Crystal, Space group, Case, Theory, Remark, Result
C15 Al2Sr, -, -, WC, doubtful, average DOS within approximately ±0.2 eV of the Fermi level 0.525 states/eV per atom
Ag2CuCo, "P4/mmm, no. 123", -, LDA, -, average DOS within approximately ±0.2 eV of the Fermi level 0.899 states/eV per atom; mean Fermi speed 3.200 10⁵ m/s; spin polarization near E_F -67.58 %; maximum spin magnetic moment on a single atom 1.631 Bohr magnetons
AuPd, "R-3m, no. 166", "under biaxial strain of -1.5% in the (10-10) plane, other dimensions fixed", r2SCAN+rVV10, -, average DOS within approximately ±0.2 eV of the Fermi level 0.570 states/eV per atom; mean Fermi speed 5.572 10⁵ m/s; strain energy per atom 9.723 meV/atom; mean in-plane stress σ_∥ (positive = tensile) -6.711 GPa
TiSSe, -, "two-dimensional (2D) nanosheet, in-plane strain: +3%, biaxial", PBEsol, doubtful, average DOS within approximately ±0.2 eV of the Fermi level 0.185 states/eV per atom